Computed values

| Compound | Space group | Method | Remark | InAlS2–InAlSe2 mixing energy (C2/m endmembers as reference) [meV/atom] |
|---|---|---|---|---|
| InAlSeS | Cm, monoclinic | PBEsol | doubtful: the cell and its end members may not have kept one structure | 5.249 |
| In2Al2Se3S | Cm, monoclinic | HSE06 | doubtful: it includes the strain energy of another functional's geometry | 5.295 |